| Compound | System | Functional | Remark | Biaxial strain of the α-In2Se3-type Ga2Se3 layer [%] | Size of the electrostatic potential jump across an isolated α-In₂Se₃-type Ga₂Se₃ layer strained to this lattice [V] | Biaxial strain of the GaSe-type AlSe layer [%] |
|---|---|---|---|---|---|---|
| polar α-In₂Se₃-type monolayer Ga₂Se₃ carrying a GaSe-type AlSe monolayer on top | 1×1 on 1×1 cells, the polar layer strained to fit | r2SCAN+rVV10 | not checked against measurements | -0.93 | 1.310 | 0.00 |